First-principles data

According to DFT (PBE), cubic ZrRu₃C (Pm3̄m, cubic) has a density of states within about 0.2 eV of the Fermi level of 0.294 states/eV per atom.